DFT results

Task: estimate the DFT (PBEsol) result for Mg$_2$Zn$_2$S$_3$Te (R3m, no. 160) (-0.75% (0001) biaxial strain) (remark: without LO-TO splitting).
Answer: highest Γ-point phonon frequency 393 cm⁻¹

Task: estimate the PET-OMat-S (machine-learned potential) result for GaAl$_4$N$_2$P$_3$ (I$\bar{4}$m2, no. 119) (+1.6% (001) biaxial strain) (remark: without LO-TO splitting).
Answer: highest Γ-point phonon frequency 561 cm⁻¹

Q: What does DFT (PBEsol) give for Cd$_2$Zn$_3$S$_2$Se$_3$ (R3m, no. 160) (+1% (11$\bar{2}$0) biaxial strain) (remark: without LO-TO splitting)?
A: The highest Γ-point phonon frequency is 316 cm⁻¹.

Q: What does hybrid DFT (HSE06) give for ordered Mg$_{0.5}$Zn$_{0.5}$Te (I$\bar{4}$2d, no. 122) (+1% (110) biaxial strain) (remark: without LO-TO splitting)?
A: The highest Γ-point phonon frequency is 257 cm⁻¹.

Q: What does HSE03 give for L12 TiAl3 (Pm-3m) (+0.5% biaxial strain in the (001) plane) (remark: without LO-TO splitting)?
A: The highest Γ-point phonon frequency is 350 cm⁻¹.

Task: estimate the DFT (r2SCAN) result for ScZn2 (P6/mmm) (-1% biaxial strain in the (0001) plane) (remark: without LO-TO splitting).
Answer: highest Γ-point phonon frequency 235 cm⁻¹

Q: What does PET-OMat-S (machine-learned potential) give for the tantalum titanium tungsten carbide TaTi$_2$W$_3$C$_3$ (P3m1, no. 156) (remark: without LO-TO splitting)?
A: The highest Γ-point phonon frequency is 655 cm⁻¹.

Q: What does DFT (r2SCAN) give for BaSr$_5$Si$_2$O$_{10}$ (Fmm2, no. 42) (-2.4% (001) biaxial strain) (remark: without LO-TO splitting)?
A: The highest Γ-point phonon frequency is 952 cm⁻¹.